Computed values

According to vdW-DF-cx, the (001) surface plane of Pt4Ti (Imma) (14.0 Å film) has a workfunction of 4.74 eV.
According to HSE06, F substituting for O (site 2 of 2) in TiSn2O6 (P42/mnm) (1 in 24) has a calculated maximum gap around the Fermi energy of 2.612 eV, a calculated ε(lowest unoccupied) − ε(highest occupied) of 0.977 eV, a cell spin magnetic moment of 1 μB and a largest atomic spin magnetic moment of 0.738 μB.
At the LDA level, a neutral N interstitial in Ag2GaAl6 (C2/m) (27-atom cell, from the pure elements) (remark: doubtful: it includes the strain energy of another functional's geometry) shows a ΔEf of -1.21 eV.
According to r2SCAN+SOC, the (100) surface plane of PdSb2Zr (P4/nmm) (8.5 Å film) has a calculated energy band gap of 0.00 eV.
According to HSE06, RuPtO4 (P21/c) (remark: doubtful) has a calculated lowest direct bandgap of 0.679 eV.
At the LDA level, the (11-20) surface plane of AgLuTe2 (P-3m1) (10.6 Å film) shows a conduction band minimum below the vacuum level of 4.44 eV.
According to PBEsol, Al9TaTi2 (C2/m) has a ΔHf of -0.39 eV per atom.
At the PBEsol level, substitutional niobium on the silicon site (NbSi) in N2OSi2 (Cmc21) (1 in 16) shows a cell spin magnetic moment of 1 μB.
According to PBEsol, Ni substituting for Cd in wurtzite CdS (P63mc) (1 in 18) (remark: doubtful) has a calculated maximum gap around the Fermi energy of 0.301 eV. In experiments on undoped CdS (P63mc), the band gap is 2.41 eV.
At the mBJ level, substitutional gallium on the germanium site (GaGe) (site 3 of 4) in Ge4SSe3 (Pm) (25% Ga) shows a calculated ε(lowest unoccupied) − ε(highest occupied) of 0.000 eV.
At the HSE06 level, a neutral Ni-on-Pd antisite (next to 4 Au, 4 In and 3 Pd) in PdNiAuIn2 (P3m1) (30-atom cell, from the pure elements) (remark: doubtful: it includes the strain energy of another functional's geometry) shows a ΔEf of 0.78 eV.
At the HSE06 level, substitutional hafnium on the scandium site (HfSc) in Ga3Ir2Sc3 (P31m) (1 in 9) shows a density of states within about 0.4 eV of the Fermi energy of 0.480 states/eV per atom.